compound; space group; case; functional; remark; result
CdTa2O6 (cadmium metatantalate); P4_2/mnm, #136; -; r2SCAN; -; net magnetic moment 0.00 μB/atom
Ac-Au compound AcAu2; C2/m, #12; nonmagnetic calculation; r2SCAN; -; "density 12.75 g/cm³; cohesive energy 4.34 eV/atom; states at Fermi level 0.511 per eV per atom"
strontium manganese hafnium oxide SrMnHf2O6; Cmcm, #63; -; r2SCAN+U; -; lead of parallel spins over the best other order -6 meV per magnetic atom
lead titanium technetium oxide Pb2TiTcO6; Fm-3m, #225; -; r2SCAN+rVV10; -; "density 8.84 g/cm³; energy above competing phases 8 meV/atom; cohesive energy 5.56 eV/atom"
lithium vanadium oxide LiV4O8; P1, #1; -; HSE06; -; "theoretical least direct gap 1.80 eV; density 4.61 g/cm³"
ScHS; P-6m2, #187; -; diffusion Monte Carlo on cohesion (with LDA's fixed nodes); -; cohesive energy by diffusion Monte Carlo 4.60 eV per atom
Ca-Au-Al compound CaAu2Al2; P4/nmm, #129; -; r2SCAN; -; net magnetic moment 0.00 μB/atom
lutetium platinum germanide Lu2Pt3Ge; P6_3/mmc, #194; -; r2SCAN; -; formation energy -1.13 eV/atom
manganese chromium fluoride Mn3Cr2F12; R-3, #148; -; r2SCAN+U; -; volume 12.6 Å³/atom
SbSe2Br7; P2_1/m, #11; -; r2SCAN+D4; -; net magnetic moment 0.00 μB/atom
potassium calcium tin oxide K2CaSnO4; P2/m, #10; gap: HSE06, wavelength: 589, thickness: 500; r2SCAN with independent particles and HSE06's gap, at 589 nm; -; "refractive index at 589 nm, if that lies below the direct gap 1.83; birefringence at 589 nm, if that lies below the direct gap 0.060"
lithium europium beryllium fluoride Li2Eu2Be3F12; P2_13, #198; -; r2SCAN; the magnetic order is undecided; "largest atomic moment 6.82 μB; magnetisation 0.76 T"
cobalt fluoride Co3F8; C2/m, #12; start: HSE06; spin-polarised G0W0 from HSE06 (with PBE+U's spin-orbit coupling added); -; "band gap by G0W0 from HSE06 with spin-orbit coupling 3.71 eV; splitting of the conduction edge between the spins by G0W0 from HSE06 with spin-orbit coupling 3.46 eV; margin from the conduction edge up to the lowest empty d level by G0W0 from HSE06 with spin-orbit coupling 0.00 eV"
lithium manganese oxide LiMn3O6; Cm, #8; -; r2SCAN+U; -; volume 9.6 Å³/atom
AgBaF4; I4/mcm; -; r2SCAN; -; formation energy -2.77 eV/atom
Ba-Pd-Sn compound BaPd4Sn2; I4/mcm, #140; -; PBE; -; volume 21.5 Å³/atom